First-principles data

DFT (r2SCAN) predicts that a Ga atom (bonded to 5 O at 1.87 to 2.02 Å) in amorphous Ga2O3 (defect-free, quenched sample 3) (remark: such values missed their lab check; a learned potential made the glass) has a ⁷¹Ga NMR quadrupolar coupling parameter C_Q of 6.2 MHz and an electric-field-gradient (EFG) asymmetry η of 0.64.
LAK on r2SCAN geometries predicts that a Ga atom (bonded to 4 O; 3.30 Å from the defect) at an O vacancy holding one H (charge +1; as H on metal; the missing O was bonded to 2 Ga and 1 Zn; nearest metals Zn at 2.0 Å, Ga at 2.5 Å, Ga at 3.3 Å, In at 3.6 Å and In at 3.7 Å) in low-density a-InGaZnO4 model with ρ = 4.75 g·cm⁻³ (remark: such values missed their lab check; a learned potential made the glass; includes a lasting rearrangement of the glass) has a ⁷¹Ga NMR quadrupolar coupling parameter C_Q of 18.0 MHz.
HSE06 on r2SCAN geometries gives a Ga atom (bonded to 5 O at 1.87 to 1.99 Å) in amorphous oxide of Ga and Zn in the atomic ratio 5:1 (defect-free, quenched sample 2) (remark: such values missed their lab check; a learned potential made the glass) a ⁷¹Ga NMR quadrupolar coupling parameter C_Q of -14.3 MHz.
LAK on r2SCAN geometries gives a Ga atom (with a share of the trapped electrons; neighbours O at 1.86, 1.89 and 1.97 Å; nearest metal In at 2.77 Å; 1.41 Å from the defect) at an O vacancy holding one H (charge -1; as H on metal; the missing O was bonded to 1 In and 2 Ga; nearest metals Ga at 1.4 Å, In at 1.9 Å, Ga at 2.1 Å, In at 3.4 Å and Ga at 3.5 Å) in In-Ga-Zn oxide (amorphous, 1:4:1 metal atomic ratio) (remark: such values missed their lab check; a learned potential made the glass; metals trap two of the electrons, and in HSE06 such forms are almost never as stable as charge +1) a ⁷¹Ga NMR quadrupolar coupling parameter C_Q of -19.2 MHz and an electric-field-gradient (EFG) asymmetry η of 0.74.
HSE06 on r2SCAN geometries gives a Ga atom (bonded to 5 O at 1.86 to 2.10 Å) in amorphous In-Ga-Zn oxide (In:Ga:Zn = 2:1:1) (defect-free, quenched sample 2) (remark: such values missed their lab check; a learned potential made the glass) a ⁷¹Ga NMR quadrupolar coupling parameter C_Q of -15.3 MHz.
LAK on r2SCAN geometries gives a Ga atom (with a share of the trapped electrons; neighbours O at 1.84, 1.85 and 1.87 Å; nearest metal In at 2.70 Å; 1.59 Å from the defect) at an O vacancy (charge 0; the missing O was bonded to 2 In and 1 Ga; nearest metals Ga at 1.6 Å, In at 1.7 Å, In at 2.2 Å, Zn at 2.7 Å and Ga at 2.7 Å) in amorphous In-Ga-Zn oxide (In:Ga:Zn = 1:3:2) (remark: such values missed their lab check; a learned potential made the glass) a ⁷¹Ga NMR quadrupolar coupling parameter C_Q of -9.5 MHz and an electric-field-gradient (EFG) asymmetry η of 0.65.
LAK on r2SCAN geometries predicts that a Ga atom (bonded to 4 O; 3.91 Å from the defect) at an O vacancy holding one H (charge -1; as H on metal; the missing O was bonded to 3 In and 1 Ga; nearest metals In at 1.6 Å, In at 1.7 Å, In at 2.5 Å, In at 3.3 Å and In at 3.4 Å) in In-Ga-Zn oxide (amorphous, 4:1:1 metal atomic ratio) (remark: such values missed their lab check; a learned potential made the glass; it may ionize in a larger cell; metals trap two of the electrons, and in HSE06 such forms are almost never as stable as charge +1) has a ⁷¹Ga NMR quadrupolar coupling parameter C_Q of -12.2 MHz.
LAK on r2SCAN geometries predicts that a Ga atom (bonded to 4 O; 3.07 Å from the defect) at an O vacancy holding one H (charge +1; as H on metal; the missing O was bonded to 2 Ga and 2 Zn; nearest metals Zn at 1.6 Å, Zn at 1.9 Å, Ga at 3.1 Å, Zn at 3.1 Å and Ga at 3.2 Å) in amorphous oxide of Ga and Zn in the atomic ratio 1:1 (remark: such values missed their lab check; a learned potential made the glass; includes a lasting rearrangement of the glass) has a ⁷¹Ga NMR quadrupolar coupling parameter C_Q of -25.0 MHz.